MoMgN$_{2}$ (space group No. 187) | PET-OMAD-S (machine-learned potential) | polycrystalline shear wave velocity: 3.935 km s⁻¹ | Debye temperature (elastic): 610.4 K
HfAlNbN3 (space group P-3m1), P-3m1 order with 33% unlike pairs | PET-OMAD-S (machine-learned potential) | polycrystalline shear wave velocity: 3.981 km s⁻¹ | Debye temperature (elastic): 608.7 K
NiPt$_{2}$Fe$_{4}$Mn (space group No. 6) | MACE-MPA-0 (machine-learned potential) | polycrystalline shear wave velocity: 2.568 km s⁻¹ | Debye temperature (elastic): 363.1 K
MgFe2Pd9 (space group I4/mmm), I4/mmm order with 67% unlike pairs | EAM (force field) | polycrystalline shear wave velocity: 2.131 km s⁻¹ | Debye temperature (elastic): 292.6 K
Ga$_{2}$NiCo$_{2}$CuFe$_{2}$ (space group No. 115) | PBEsol | polycrystalline shear wave velocity: 2.714 km s⁻¹ | Debye temperature (elastic): 403.6 K
wurtzite AlSb | PET-OMat-S (machine-learned potential) | polycrystalline shear wave velocity: 2.625 km s⁻¹ | Debye temperature (elastic): 278.5 K; vs observed: AlSb (F-43m): transverse speed of sound 2.84 km/s; AlSb (zincblende, F-43m): Debye temperature 292 K (300 K)
Al$_{3}$Ga$_{4}$Sb$_{4}$As$_{3}$ (space group No. 44) | PBEsol | polycrystalline shear wave velocity: 2.630 km s⁻¹ | Debye temperature (elastic): 293.1 K | directionally averaged hole effective mass (harmonic mean): 0.094 m_0
MnRuP (space group P-62m) | r2SCAN (remark: not the ground state) | polycrystalline shear wave velocity: 3.515 km s⁻¹ | Debye temperature (elastic): 492.0 K
MgSiAsP (space group No. 1), P1 configuration, 58% heteroatomic pairs | SevenNet-0 (machine-learned potential) | polycrystalline shear wave velocity: 2.751 km s⁻¹ | Debye temperature (elastic): 325.3 K
PdTiSi$_{2}$ (space group No. 47) | PBEsol | polycrystalline shear wave velocity: 1.959 km s⁻¹ | Debye temperature (elastic): 276.2 K
Co$_{4}$LaCaAs$_{4}$ (space group No. 123) | HSE06 | polycrystalline shear wave velocity: 3.071 km s⁻¹ | Debye temperature (elastic): 397.0 K
ordered NaBr$_{0.5}$I$_{0.5}$ (space group No. 123) | PBEsol | polycrystalline shear wave velocity: 1.723 km s⁻¹ | Debye temperature (elastic): 184.8 K